DFT results

removal of CO from gaseous AlCl3(CO) to leave AlCl3
functional: CCSD(T)//ωB97X-D3(BJ)
remark: not checked against measurements
ΔE<sub>diss</sub>(0 K): 0.47 eV

gas-phase dissociation SiMe3(OiPr) → SiMe2(OiPr) + CH3
functional: r2SCAN-D4//ωB97X-D3(BJ)
remark: not checked against measurements
ΔE<sub>diss</sub>(0 K): 3.65 eV

gas-phase dissociation RhCp(C4H6) → RhCp + 1,3-C4H6, ligand: butadiene
functional: PBE0-D3(BJ)//ωB97X-D3(BJ)
remark: not checked against measurements
ΔE<sub>diss</sub>(0 K): 3.28 eV

the gas-phase dissociation C2F5 → CF3 + CF2, parent molecule: pentafluoroethyl radical
functional: r2SCAN-D4//ωB97X-D3(BJ)
remark: not checked against measurements
ΔE<sub>diss</sub>(0 K): 2.56 eV